DFT results

orthorhombic ZnOsO4 (space group Cmmm) by r2SCAN (remark: with most of the surface rearranged) => mean surface energy of the equilibrium shape 0.79 J/m², share of the equilibrium shape on its main form of face 60 %, flatness of the equilibrium shape 1.21, elongation of the equilibrium shape 1.23, sphericity of the equilibrium shape 0.88, formation energy of a 5 nm particle -1.179 eV per atom
trigonal Li13InNb14O28 (space group P-3), (11-20) face by r2SCAN => ionization potential 3.1 eV